{"formula": "tetragonal EuRhH₂", "sg": "P4/mmm", "xc": "DFT-r2SCAN", "B0 [GPa]": 94}